1. hexagonal WV₃B₈ in P6/mmm, #191: RPA@r²SCAN formation energy referenced to the P6/mmm phases of VB₂ and WB₂ -7.790 meV atom⁻¹
2. rhombohedral TaCu₃SSe₃ in R3m, #160: mBJ hole conductivity effective mass (directional harmonic mean) 0.782 m₀
3. orthorhombic CaH₂F₄ in Fddd, #70, (010) surface, 10.1 Å thick layer: DFT-HSE06 IP 10.32 eV
4. tetragonal Ga₃InBa₂Ge₄ in P4̄m2, #115, neutral missing Ge atom (site 3 of 3), 30-site supercell: DFT-PBEsol average DOS within approximately ±0.4 eV of the Fermi level 0.378 states/eV per atom
5. tetragonal CuPtZr₄ in P4/mmm, #123: DFT-HSE06 (remark: doubtful: it includes the strain energy of another functional's geometry) E_f -0.46 eV per atom
6. Pb4SSe3 in P21/m, (100) surface, 8.6 Å film: TASK EA 2.56 eV
7. monoclinic CeCs₂IBr₅ in Cm, #8: DFT-HSE06 volume per atom 41.6 Å^3/atom
8. rhombohedral thallous iodate in R3m, #160, neutral missing I atom, 45-site supercell: DFT-HSE06 (remark: doubtful) calculated largest spacing between adjacent energy levels near the Fermi level 2.103 eV
9. 6H-carborundum, Ir at the Si position (site 2 of 3), 1 in every 24 substituted: DFT-r2SCAN (remark: doubtful) net μ_spin per cell 0.500 μ_B, highest spin moment of any atom 0.142 μ_B
10. hexagonal SnZrHf in P6̄2m, #189: DFT-HSE06 average DOS within approximately ±0.2 eV of the Fermi level 0.392 states/eV per atom
11. cubic SnCaSr in F4̄3m, #216, (110) surface, 16.3 Å thick layer: DFT-HSE06 surface energy 0.57 J m⁻²
12. Ba2SrMg in P4mm, (110) surface, 15.0 Å film: BEEF-vdW average DOS within approximately ±0.2 eV of the Fermi level 1.454 states/eV per atom
13. rhombohedral Ga₄Rh₂IrSr in R3̄m, #166, Na at the Sr position, 1 in every 4 substituted: DFT-r2SCAN a-axis lattice constant 4.192 Å, lattice parameter c 27.96 Å, average distance from the impurity site to the 6 nearest atoms 3.149 Å, relative variation of the volume per atom -0.725 %
14. tetragonal nickel tantalate in P4₂/mnm, #136, (001) surface, 9.0 Å thick layer: DFT-r2SCAN highest spin moment of any atom 1.689 μ_B
15. tetragonal PdNbTi₂ in P4/mmm, #123, (110) surface, 4.5 Å thick layer: DFT-r2SCAN work function Φ 4.20 eV
16. cubic GaW₃ in Pm3̄n, #223: DFT-r2SCAN E_f 0.05 eV per atom